First-principles data

The (010) facet of orthorhombic Ag₂Au₂AsF (space group No. 43) (3.6 Å thick layer) was studied in HSE06 hybrid DFT, where its electron affinity χ equals 3.46 eV.
Within r2SCAN meta-GGA, the (001) facet of tetragonal copper zirconium sulfide Cu₄ZrS₄ (space group No. 121) (21.4 Å thick layer) is found to have an electron affinity χ of 4.51 eV.